When a sheet of TaS2 (R-3m) (2 layers) is calculated with r2SCAN+D3(BJ), the DOS within ~0.2 eV of E_F is 0.512 states/eV per atom.
When SnGe₂SiO₈ (Pm, monoclinic) is calculated with GGA-PBEsol, the hole conductivity effective mass (directional harmonic mean) is 1.341 mₑ.
When GaAlAs₂(112̄0) (P3m1, trigonal) (16.0 Å thick) is calculated with HSE06@PBE, the electron affinity χ is 3.69 eV.
We ran GGA-PBEsol on FeSb2 (I4/mcm) and found that its unit cell dimension a is 6.279 Å and its cell length c is 5.669 Å.
We ran r²SCAN on InScO₃(112̄0) (R3c, rhombohedral) (5.5 Å thick) and found that its electron affinity χ is 4.22 eV.
We ran GGA-PBE on a neutral Hg-on-Se antisite in Cd2HgS2Se (P3m1) (under +1.6% of biaxial strain in the (0001) plane (on the ordered crystal's own axes), 24-atom cell, from the pure elements) and found that its defect formation energy is 1.98 eV.
We ran MACE-MPA-0 (machine-learned potential) on Mg₃ZnO₄(112̄0) (R3̄m, rhombohedral) (7.6 Å thick) and found that its surface energy γ is 1.87 J m⁻².
When a neutral Sc vacancy defect in ScCo₆InN₂ (P4/mmm, tetragonal) (40-atom supercell, referenced to the pure elements) is calculated with GGA-PBEsol, the defect formation energy is 3.35 eV.
We ran DFT-LDA on TiPtSi₂(100) (Pmn2₁, orthorhombic) (6.0 Å thick) (remark: doubtful: it includes the strain energy of another functional's geometry) and found that its surface energy γ is 1.48 J m⁻².
We ran GGA-PBE on K6NbSbSe8 (R3) and found that its effective mass of electrons is 0.53 mₑ.
We ran rev-vdW-DF2 on Bi at the W position in NbWS₂Se₂ (P3m1, trigonal) (1 out of 4) and found that its DOS within ~0.4 eV of E_F is 0.540 states/eV per atom.
We ran WC on KO₃Br(112̄0) (R3m, rhombohedral) (8.9 Å thick) and found that its E_vac − E_VBM is 6.58 eV.
When Mg₂SnSiP₄ (I4̄, tetragonal) is calculated with GGA-PBE, the formation enthalpy is -0.38 eV/atom.
When the (11-20) surface of CuPt-ordered InGaAs2 (R3m) (4.2 Å film) is calculated with DFT-LDA, the electron affinity χ is 3.69 eV.
When rock salt titanium nitride(001) (8.4 Å thick) is calculated with RPBE, the DOS within ~0.2 eV of E_F is 0.554 states/eV per atom.
We ran r²SCAN on TaNb5N6 (Pmm2) and found that its theoretical E_LUMO − E_HOMO is 0.000 eV.
We ran revPBE on a neutral Al vacancy defect (site 2 of 2) in GaAl₂N₃ (P3m1, trigonal) (24-atom supercell, referenced to the pure elements) (remark: doubtful: it includes the strain energy of another functional's geometry) and found that its defect formation energy is 8.51 eV.
When MoFe₂Al (I4/mmm, tetragonal) is calculated with r²SCAN, the DOS within ~0.4 eV of E_F is 0.567 states/eV per atom and the maximum atom-resolved spin moment is 2.190 μ_B.
We ran GGA-PBE on MgHfTiO₅ (Amm2, orthorhombic) (remark: doubtful: it includes the strain energy of another functional's geometry) and found that its formation enthalpy is -3.13 eV/atom.
We ran GGA-PBE on Ti2Ni2GePt (Pmn21) and found that its formation enthalpy is -0.57 eV/atom.
When a (110) film of Ta (about 9 Å thick, with Nb for the outermost Ta) is calculated with GGA-PBEsol, the E_vac − E_F is 4.89 eV.
When Ba₂TiRuO₆ (P4/mmm, tetragonal) is calculated with MACE-MPA-0 (machine-learned potential), the C44 is 89.82 GPa, the highest zone-center phonon frequency of the computed cell is 560.5 1/cm, the Poisson's ratio (Voigt–Reuss–Hill average) is 0.290, the polycrystalline P-wave velocity is 6.435 km s⁻¹, the v_t (polycrystal) is 3.501 km s⁻¹ and the Debye temperature Θ_D from the average sound velocity is 490.8 K.
We ran GGA-PBEsol on RuCuAl₂(110) (P4/mmm, tetragonal) (6.4 Å thick) and found that its E_vac − E_F is 4.81 eV.
We ran GGA-PBE on the (10-10) surface of wurtzite InN (P63mc) (6.1 Å film) and found that its E_vac − E_VBM is 5.01 eV.